{"formula": "diamond cubic silicon", "case": "substitutional Se paired with a vacancy, net spin moment: 1 μB for charge +1, 2 μB for charge 0", "xc": "r2SCAN", "remark": "the spin is unsure; this method missed its lab check", "(0/+) thermodynamic transition level above the valence band edge [eV]": 0.32, "(0/+) thermodynamic transition level below the conduction band edge [eV]": 0.45}
{"formula": "the gas-phase dissociation CuH(vtms)⁻ → Cu(vtms)⁻ (as loosely held pieces) + H", "case": "vtms: vinyltrimethylsilane", "xc": "ωB97M-V//ωB97X-D3(BJ)", "remark": "not checked against measurements", "0 K dissociation energy [eV]": 3.03}
{"formula": "tetragonal titanium trialuminide", "sg": "#139", "case": "Al-site La, lowest of the nonequivalent sites, elemental-reference or zero-vacancy-energy bounds for the rich limits, equilibrium with other compounds disregarded", "xc": "r2SCAN", "remark": "not checked against measurements", "defect formation energy of dissolved La, Ti-rich chemical potentials, bulk La reference [eV]": 1.96, "defect formation energy of dissolved La, Al-rich chemical potentials, bulk La reference [eV]": 2.54}
{"formula": "single Ir-for-Ru substitution 4.3 Å under the terminating Al plane of RuAl(100)", "xc": "RPBE on rescaled rev-vdW-DF2 geometries", "remark": "the same calculation in rev-vdW-DF2 missed its lab check on pure metals; run without spin, though it may be magnetic", "energy to replace one ruthenium atom with iridium using the elemental solids as reservoirs [eV]": -0.84}
{"formula": "gaseous Fe(C2Me2)(CO)3⁺", "case": "quartet, cation of: (2-butyne)tricarbonyliron", "xc": "PBE0-D3(BJ)//ωB97X-D3(BJ)", "remark": "a ground state's spin is unsure", "ΔE_elec (doublet − quartet) [eV]": 0.16}
{"formula": "surface step MoI* + H* → Mo* + HI* on the Mo(321) surface", "xc": "RPBE//rev-vdW-DF2", "remark": "this method puts whole depositions too far uphill", "ΔE of reaction with adsorbates at infinite separation [eV]": 2.59}
{"formula": "the gas-phase dissociative ionization e⁻ + Mo(SiMe3)F5 → Mo(SiMe3)F4 + F⁺ + 2 e⁻", "xc": "PBE0-D3(BJ)//ωB97X-D3(BJ)", "remark": "not checked against measurements; the neutral has a lower form", "thermodynamic threshold (T = 0 K) [eV]": 20.99}
{"formula": "gaseous Mo(CO)2(PH3)", "case": "name: dicarbonyl(phosphine)molybdenum", "xc": "CCSD(T)//ωB97X-D3(BJ)", "remark": "not checked against measurements", "first vertical ionization energy [eV]": 7.47, "VEA [eV]": 0.99, "EA (adiabatic) [eV]": 1.08, "anion vertical detachment energy [eV]": 1.07}
{"formula": "InAl7N8", "sg": "Cm", "case": "As on Al's site, an ordered alloy, on the 2a site with 4 N neighbours at a mean 1.91 Å", "xc": "DD-RSH-CAM", "(0/2+) thermodynamic transition level above the valence band edge [eV]": 3.43, "(0/2+) thermodynamic transition level below the conduction band edge [eV]": 1.80}
{"formula": "gas-phase dissociative ionization e⁻ + P(vinyl)3 → P(vinyl)2 + C2H3⁺ + 2 e⁻", "xc": "r2SCAN-D4//ωB97X-D3(BJ)", "remark": "not checked against measurements", "thermodynamic threshold (T = 0 K) [eV]": 11.53}
{"formula": "gas-phase reaction Hf(NEt2)(OMe)3 → HfH(OMe)3 + EtN=CHMe", "xc": "ωB97M(2)//PBE0-D3(BJ)", "remark": "not checked against measurements", "reaction enthalpy change, ΔH_rxn (298 K) [kJ mol⁻¹]": 167.1}
{"formula": "NiSi2", "sg": "Fm-3m", "case": "free-standing 0.62 nm thick (111) film, 6 atomic layers, both faces Si-terminated and cut 0.78 Å above the next Ni layer, with 8 Cl atoms/nm² adsorbed in an ordered layer on the top face, 300 K, current along [10-1], by projection on atomic spheres", "xc": "r2SCAN", "relative contribution of adsorbed chlorine to the ballistic conductance [%]": 6.7, "relative contribution of atomic layer 1 from the top (silicon) to the ballistic conductance [%]": 8.8, "relative contribution of atomic layer 2 from the top (nickel) to the ballistic conductance [%]": 31.1, "relative contribution of atomic layer 3 from the top (silicon) to the ballistic conductance [%]": 7.0, "relative contribution of atomic layer 4 from the top (silicon) to the ballistic conductance [%]": 7.5, "relative contribution of atomic layer 5 from the top (nickel) to the ballistic conductance [%]": 29.0}